Simulation summary

hybrid DFT (HSE06) run on CuGaCl4 in P-42c, No. 112 finished: calculated band gap = 3.77 eV
DFT (r2SCAN) run on ZrSnO4 in P2/c, No. 13 finished: net magnetic moment = 0.00 μB/atom